Calculated properties

| Crystal | Symmetry | System | Functional | Remark | Valence band maximum below the vacuum level [eV] | experimental value |
|---|---|---|---|---|---|---|
| orthorhombic tridymite (silica) | No. 20 | (110) slab, d<sub>slab</sub> = 13.1 Å | LDA | - | 6.40 | SiO2 (amorphous): ionisation energy 9.4 eV |
| Pb<sub>3</sub>S<sub>2</sub>Se<sub>2</sub>Sn | - | sheet | LDA | doubtful | 4.75 | - |
| trigonal GeSi<sub>2</sub> (11-20) surface | No. 156 | 7.8 Å thick hydrogen-passivated film | PBE | - | 4.45 | - |
| trigonal Al<sub>2</sub>GaInP<sub>4</sub> (11-20) surface | No. 156 | d<sub>slab</sub> = 9.8 Å | SCAN | - | 5.73 | - |
| AlGaIn2N4 | P3m1, no. 156 | (11-20) surface plane, 5.1 Å thick | PBE0@PBE | - | 6.39 | - |
| monoclinic GeO<sub>4</sub>Si (100) surface | No. 4 | d<sub>slab</sub> = 13.0 Å | HSE06@PBE | - | 8.23 | - |
| orthorhombic AlAs<sub>2</sub>In<sub>2</sub>Sb (100) surface | No. 44 | d<sub>slab</sub> = 4.4 Å | r2SCAN | - | 5.33 | - |
| HfO2 | Pca21 | (100) surface, 10.4 Å film | HSE06@PBE | - | 8.40 | - |
| 1T-hafnium disulfide | No. 164 | sheet, 4 monolayers | r2SCAN | - | 6.61 | - |
| AlBN2 | P3m1 | (11-20) surface, 4.3 Å film | HSE06 | - | 5.72 | - |
| rhombohedral SbScSe<sub>2</sub>Te | No. 160 | sheet, 1-layer | r2SCAN+rVV10 | doubtful | 6.27 | - |
| clinoenstatite-type magnesium metagermanate (001) surface | - | d<sub>slab</sub> = 10.2 Å | PBEsol | - | 6.35 | - |
| zincblende gallium nitride (110) surface | - | d<sub>slab</sub> = 9.7 Å | BLYP | - | 5.60 | GaN (P63mc): ionisation energy 7.5 eV (p-type; sum of electron affinity and band gap) |
| Sb4SSeTe4 | Cm | sheet, 2 layers | PBE+D3(BJ) | doubtful | 5.44 | - |
| monoclinic Lu<sub>4</sub>OS<sub>5</sub> (100) surface | No. 5 | d<sub>slab</sub> = 14.7 Å | HSE06+D3(BJ) | - | 6.19 | - |
| BaLa2HfO6 | P21/c | (001) surface, 13.1 Å film | WC | - | 3.71 | - |
| rhombohedral Al<sub>2</sub>As<sub>5</sub>GaIn<sub>2</sub> (11-20) surface | No. 160 | d<sub>slab</sub> = 6.2 Å | LDA | - | 5.27 | - |
| In2NP | P3m1 | (11-20) surface, 3.9 Å film | r2SCAN | - | 5.53 | - |
| ZrOSe | P213 | (001) surface, 11.6 Å film | r2SCAN | - | 4.74 | - |
| rhombohedral Al<sub>2</sub>As<sub>3</sub>Ga<sub>2</sub>Sb (11-20) surface | No. 160 | d<sub>slab</sub> = 4.1 Å | r2SCAN | - | 5.54 | - |
| 3R-MoSSe | - | sheet, 1-layer | LDA | doubtful | 6.25 | - |
| tetragonal rutile tin dioxide (001) surface | - | d<sub>slab</sub> = 9.6 Å | HSE06@PBE | - | 7.98 | SnO2 (P42/mnm): ionisation energy 7.9 eV |
| monoclinic GeSeSnTe | No. 6 | sheet, 3 monolayers | rev-vdW-DF2 | doubtful | 3.87 | - |
| Cl<sub>6</sub>CoCr | - | sheet | vdW-DF2 | - | 7.22 | - |